Calculated properties

crystal	symmetry	system	method	mean nearest-neighbour distance [Å]	distance between the top and bottom atomic planes of the slab [Å]	shortest interatomic distance d_min [Å]
(11-20) B2NP surface	#156	5.8 Å thick film	PBE	1.571	5.445	1.448